{"compound": "tetragonal SrTiO3", "system": "strontium vacancy (VSr), charge -1, spin 1/2, about C1 symmetry, nucleus: Sr with 12 O at 2.62 to 2.87 Å, 2.72 Å from the atom with the most spin", "method": "DD-PBE0 on HSE06 geometries", "remark": "this charge is never the stable one; some of the distortion may be the host's own; the isotropic part lacks core polarization", "⁸⁷Sr Fermi contact constant a [MHz]": 1.73, "⁸⁷Sr anisotropic hyperfine coupling b (A∥ = a + 2b) [MHz]": -0.01}